DFT results

Formula & Space group & Case & Functional & Remark & Surface energy per unit area [J/m²] \\
\hline
Zr-Ag-In compound ZrAg₂In & Fm3̄m & (110)-oriented surface, thickness t = 9.5 Å & rev-vdW-DF2 & doubtful: it includes the strain energy of another functional's geometry & 1.33 \\
hafnium zirconium carbide (HfZr₂C₃) & P3̄m1 & (101̄0)-oriented surface, thickness t = 11.4 Å & HSE & doubtful: it includes the strain energy of another functional's geometry & 4.07 \\
hafnium niobium aluminum carbide (Hf₃NbAl₂C₂) & P3m1 & (112̄0)-oriented surface, thickness t = 8.0 Å & MACE-MPA-0 (machine-learned potential) & - & 2.08 \\
SrPd2Sb & Pnma & (100) surface, 11.6 Å film & GGA-PBEsol & - & 1.07 \\
strontium zinc aluminum silicide (SrZn₂AlSi) & I4mm & (100)-oriented surface, thickness t = 8.5 Å & HSE & doubtful: it includes the strain energy of another functional's geometry & 0.95 \\
anhydrous magnesium sulfate(110) & I4₁/amd & thickness t = 7.0 Å & GGA-PBEsol & - & 0.44 \\
yttrium bismuth selenide (Y₅Bi₄Se) & I4/m & (100)-oriented surface, thickness t = 19.4 Å & r²SCAN & - & 0.76 \\
Ca-Hf-Ir compound CaHfIr & P4/nmm & (100)-oriented surface, thickness t = 11.2 Å & vdW-DF-C09 & doubtful: it includes the strain energy of another functional's geometry & 1.62 \\
Sc2S2Te & Immm & (010) surface, 5.1 Å film & DFT-LDA & doubtful: it includes the strain energy of another functional's geometry & 0.48 \\
InAl₄PAs₄(010) & Cm & thickness t = 4.0 Å & r²SCAN & - & 0.66 \\
cesium rubidium bromide (CsRb₄Br₅) & Immm & (010)-oriented surface, thickness t = 10.4 Å & HSE & - & 0.09 \\
Zr2O & P42/mnm & (001) surface, 6.5 Å film & HSE12s & doubtful: it includes the strain energy of another functional's geometry & 1.86 \\
Y3AuAl3Ge2 & P-62m & (10-10) surface, 18.1 Å film & PET-MAD-S 1.6 (machine-learned potential) & - & 1.12 \\
Ta-Nb compound Ta₁₀Nb₃ & P1̄ & (010)-oriented surface, thickness t = 16.2 Å & HSE & doubtful: it includes the strain energy of another functional's geometry & 2.88 \\
Mg-Zn-Sn compound Mg₄ZnSn₃ & P4/mmm & (110)-oriented surface, thickness t = 11.3 Å & r2SCAN+D3(BJ)-ATM & - & 0.70 \\
gadolinium orthovanadate(001) & I4₁/a & thickness t = 5.6 Å & GGA-PBEsol & - & 0.70 \\
Mn-Co-Ni compound Mn₆Co₅Ni & Immm & (001)-oriented surface, thickness t = 12.0 Å & r²SCAN & - & 2.43 \\
chromium gallium carbide(112̄0) & R3m & thickness t = 4.2 Å & GGA-PBEsol & - & 2.69 \\
CuInSn & P4/nmm & (100) surface, 4.5 Å film & MACE-MPA-0 (machine-learned potential) & - & 0.50 \\
Pb₃SSe₂(010) & P2₁/m & thickness t = 8.5 Å & r²SCAN & - & 0.30 \\
La-Pt-Pd compound La₂PtPd₂ & Immm & (010)-oriented surface, thickness t = 13.3 Å & r²SCAN & - & 0.98 \\
RhAsP(001) & P2₁/c & thickness t = 11.0 Å & r2SCAN+rVV10 & doubtful: it includes the strain energy of another functional's geometry & 1.50 \\
IrBiO4 & P21/c & (001) surface, 11.0 Å film & r2SCAN+D3(BJ) & - & 1.02 \\
YZr₃C₂S₂(112̄0) & P3m1 & thickness t = 8.6 Å & PET-MAD-S 1.6 (machine-learned potential) & - & 2.09 \\
Fe-Cu-Al compound FeCu₂Al₄ & R3̄m & (0001)-oriented surface, thickness t = 6.6 Å & SevenNet-0 (machine-learned potential) & - & 1.04 \\
Nb-Ag compound Nb₃Ag₂ & I4/mmm & (110)-oriented surface, thickness t = 4.7 Å & HSE & doubtful: it includes the strain energy of another functional's geometry & 1.67 \\
RbKCaH4 & I4mm & (100) surface, 4.4 Å film & PET-OMAD-S (machine-learned potential) & - & 0.26 \\
barium palladium indium germanide (BaPd₂InGe) & P4/nmm & (100)-oriented surface, thickness t = 4.5 Å & DFT-LDA & doubtful: it includes the strain energy of another functional's geometry & 0.95 \\
Ba3O & Cmme & (110) surface, 12.0 Å film & HSE & doubtful: it includes the strain energy of another functional's geometry & 0.31 \\
TlHF2 & I4/mcm & (100) surface, 5.9 Å film & PET-MAD-S 1.6 (machine-learned potential) & - & 0.19 \\
Ta-Rh-Zn compound TaRh₂Zn & I4/mmm & (100)-oriented surface, thickness t = 4.1 Å & PET-MAD-S 1.6 (machine-learned potential) & - & 2.18 \\
Ge₄S₂SeTe(010) & P2₁/m & thickness t = 5.9 Å & r²SCAN & doubtful: it includes the strain energy of another functional's geometry & 0.26 \\